Computed values

Calculations on Al5P4As [I-4m2] (at 4 GPa) with HSE06 hybrid DFT yield a calculated smallest direct gap of 2.281 eV.
Calculations on GaIn4LuN6 [C2/m, #12] with HSE06 hybrid DFT yield a calculated smallest direct gap of 1.177 eV.